{"compound": "monoclinic AsP5", "space_group": "Cm", "method": "r²SCAN+D4", "remark": "doubtful: it includes the strain energy of another functional's geometry", "E_f [eV atom⁻¹]": 0.03}
{"compound": "tetragonal BaAl2Si2", "space_group": "I4/mmm", "method": "DFT-HSE06", "remark": "doubtful: it includes the strain energy of another functional's geometry", "E_f [eV atom⁻¹]": -0.31}